Simulation summary

We ran SevenNet-l3i5 (machine-learned potential) on GaIn3P4 in P-43m (under biaxial strain of -2.4% in the (111) plane) and found that its volume is 24.1 Å³/atom.
When Co2O4PbPt in P2/m is calculated with PET-MAD-S 1.6 (machine-learned potential), the volume is 11.4 Å³/atom.
We ran PBE on L12 Ni3Pt and found that its volume is 12.2 Å³/atom.
We ran optB88-vdW on CsCu2Hf2N4Rb in I-42m (under biaxial strain of +1.5% in the (001) plane) and found that its volume is 19.6 Å³/atom.
When Cd3MgO6Sn2 in P3m1 is calculated with PBEsol, the volume is 16.4 Å³/atom.
We ran PBEsol on Br3Na2 in R-3c and found that its volume is 27.8 Å³/atom.
We ran PET-OMat-S (machine-learned potential) on CoCu7In4 in P-3m1 and found that its volume is 14.9 Å³/atom.
When AlBiFe2O6 in R3 is calculated with RPBE, the volume is 11.6 Å³/atom.
When MoReS4 in Pmma (+3% uniaxial strain along [010]) is calculated with PBE+D3(BJ), the volume is 17.3 Å³/atom.
We ran GFN1-xTB (tight binding) on Ge3Si in R3m (under biaxial strain of -1.5% in the (0001) plane) and found that its volume is 23.3 Å³/atom.
We ran PBE on AlAs3GaIn in P3m1 and found that its volume is 25.6 Å³/atom.
When ScAl3O6 in R3 is calculated with SevenNet-0 (machine-learned potential), the volume is 9.5 Å³/atom.